First-principles data

fluorinated hexagonal (wurtzite) ZnO(10-10) with a surface F density of 11.9 nm⁻², Cl atom (in Cl4Ta; bonded to Ta; one of 2 alike) of reacted TaCl5 (split into Cl4Ta (on F, O and Zn) and Cl (on Zn)), coverage 0.75 per nm²; r2SCAN ΔSCF on r2SCAN+rVV10 geometries (remark: not checked against measurements; the surface is metastable, as it has a lower form; other products may be lower); Cl 2p3/2 binding energy shift with respect to the mean Cl bonded to Ta in the free TaCl5 molecule (5 atoms) -0.22 eV; initial-state part of the Cl 2p3/2 BE shift, referenced to Cl bonded to Ta in gaseous TaCl5, mean over 5 such atoms 0.90 eV; core-hole screening (final-state) term of the Cl 2p3/2 shift relative to Cl bonded to Ta in gaseous TaCl5, a 5-atom average -1.12 eV